Computed values

H substituting for O (site 4 of 5) in Sr2Ta2O7 in Cmcm (1 in 28) was studied in r²SCAN, where its substitution energy equals 5.32 eV.

Within PBEsol+D3(BJ), the (100) surface plane of orthorhombic As2 Ga2 In1 Sb1 in Imm2 (d_slab = 4.2 Å) (remark: doubtful: it includes the strain energy of another functional's geometry) is found to have a surface energy of 0.68 J/m2.

Within r2SCAN+rVV10, monoclinic ScBiO3 (scandium bismuth oxide) in P21/c is found to have a formation energy of -2.58 eV/atom.

Within GGA-PBEsol, monoclinic IrBiSb (iridium bismuth antimonide) in P21/c is found to have a volume of 23.3 Å³/atom.

Within PET-MAD-S 1.6 (machine-learned potential), a substitutional Ir impurity at the Rh site in orthorhombic intermetallic LaRhNiAl2 in Cmme (substituted fraction x = 1/6) is found to have a substitution energy of 0.02 eV.

Within GGA-PBEsol, the (010) surface of TaPd2 in Immm (7.7 Å film) is found to have a work function of 4.62 eV.

A substitutional Ti impurity at the Al site in chalcopyrite silver aluminum disulfide (substituted fraction x = 1/8) was studied in r²SCAN, where its net spin moment of the cell equals 0.999 μB and its largest spin moment on one atom equals 0.858 μB.

Within WC, Ba substituting for La in La2CuO4 in Cmce (1 in 8) is found to have a density of states within about 0.4 eV of the Fermi level of 0.197 states/eV per atom.

A substitutional Pd impurity at the Ru site in cubic Sr2RuNbO6 (strontium ruthenium niobium oxide) in Fm-3m (substituted fraction x = 1/4) was studied in r²SCAN, where its density of states within about 0.4 eV of the Fermi level equals 0.257 states/eV per atom.

The (110) surface plane of o-hafnium dioxide in Pca21 (d_slab = 7.2 Å) was studied in r²SCAN, where its electron affinity equals 1.62 eV. Measurements on HfO2 (phase not stated) find an electron affinity of 2.7 eV.

The (11-20) surface plane of trigonal CaBi2O6 (calcium bismuth oxide) in P-31m (d_slab = 8.3 Å) was studied in HSE, where its mean distance to the nearest neighbour equals 2.071 Å, its distance between the film's outermost nuclei equals 7.405 Å and its shortest distance between two atoms equals 1.947 Å.

The (100) surface of LaNiCuAl2 in P4/nmm (10.6 Å film) was studied in SevenNet-0 (machine-learned potential), where its surface energy equals 1.04 J/m2.

orthorhombic Al5 Ge4 In1 Rh2 Y6 in Amm2 was studied in PET-OMAD-S (machine-learned potential), where its transverse speed of sound in a polycrystal equals 3.197 km/s and its elastic Debye temperature equals 391.1 K.

orthorhombic intermetallic SrCa2Au in Pnma was studied in r²SCAN, where its formation energy equals -0.48 eV/atom.

Within PBEsol+DMFT, the (110) surface plane of tetragonal HfMoO4 (hafnium molybdenum oxide) in I41/amd (d_slab = 7.0 Å) is found to have a largest lasting moment of a d shell in the paramagnet of 1.848 μB and a largest instantaneous moment of a d shell of 2.180 μB.

MoWCoNi4Cu in I4mm was studied in r²SCAN, where its density of states within about 0.4 eV of the Fermi level equals 1.136 states/eV per atom, its spin polarisation near the Fermi level equals 40.23 % and its largest spin moment on one atom equals 1.353 μB.

Within HSE, Ge substituting for N (site 2 of 2) in Mg3MoN3 in Cmcm (1 in 12) is found to have a calculated gap between filled and empty levels of 0.000 eV.

Within HSE, Ir substituting for Ni in B2 NiAl in Pm-3m (1 in 16) is found to have a substitution energy of -0.80 eV.

Within GGA-PBEsol, orthorhombic Al1 As1 B3 Sb3 in Pmm2 is found to have a volume of 19.2 Å³/atom.

Within DFT-LDA, cubic ordered Ta0.5Nb0.5W in Fm-3m (remark: doubtful: it includes the strain energy of another functional's geometry) is found to have a formation energy of -0.05 eV/atom.

orthorhombic intermetallic CaLa2Zn in Immm was studied in GGA-PBEsol, where its density of states within about 0.2 eV of the Fermi level equals 0.973 states/eV per atom, its mean Fermi velocity equals 3.073 10⁵ m/s, its shear modulus (Hill average) equals 18.89 GPa, its Young's modulus (Hill average) equals 47.57 GPa, its Poisson's ratio (Hill average) equals 0.259 and its longitudinal speed of sound in a polycrystal equals 3.298 km/s.

Within DFT-LDA, the (010) surface of Cd5STe4 in Cm (6.8 Å film) (remark: doubtful: it includes the strain energy of another functional's geometry) is found to have a surface energy of 0.45 J/m2.

Within r2SCAN+D3(BJ), a substitutional P impurity at the Se site (site 1 of 3) in monoclinic Nb2 S5 Se3 W2 in Pm (substituted fraction x = 1/6) is found to have a substitution energy of 1.68 eV.

Within MACE-MPA-0 (machine-learned potential), monoclinic Sc6N5 (scandium nitride) in C2/m is found to have a lowest optical phonon at the zone centre (negative if imaginary) of 198.4 cm⁻¹.

The (100) surface of Fr4OCl2 in I4/mmm (8.7 Å film) was studied in r2SCAN+D4, where its surface energy equals 0.16 J/m2.

A neutral Mn-on-Cr antisite in a sheet of MnCr2O8 (manganese chromium oxide) (33-site supercell) was studied in GGA-PBEsol (remark: doubtful), where its work function equals 7.35 eV.

orthorhombic intermetallic Pd2Cu7Al2Sn in Imm2 was studied in HSE (remark: doubtful: it includes the strain energy of another functional's geometry), where its energy of mixing from Pd2Cu7Sn3 and Pd2Cu7Al3 in the Imm2 structure equals 6.150 meV/atom.

Within HSE, the (010) surface plane of orthorhombic intermetallic Sc2PdCuAl4 in Amm2 (d_slab = 10.3 Å) is found to have a work function of 4.25 eV.

The (11-20) surface plane of rhombohedral Ba1 Cl1 N1 Sr1 in R3m (d_slab = 15.7 Å) was studied in PET-OMAD-S (machine-learned potential), where its surface energy equals 0.57 J/m2.

A substitutional P impurity at the S site (site 1 of 3) in trigonal Ti3InS6 (titanium indium sulfide) in P-3m1 (substituted fraction x = 1/18) was studied in vdW-DF2, where its density of states within about 0.4 eV of the Fermi level equals 0.360 states/eV per atom.

A neutral Hf-on-Rh antisite (14-fold site) in HfRh3Ge2 in P63/mmc (36-atom cell, from the pure elements) was studied in HSE (remark: doubtful: it includes the strain energy of another functional's geometry), where its formation energy equals 1.14 eV.

Within PET-OMat-S (machine-learned potential), Zn substituting for Co (6-fold site) in Ta6Co7 in R-3m (1 in 28) is found to have a substitution energy of 0.10 eV.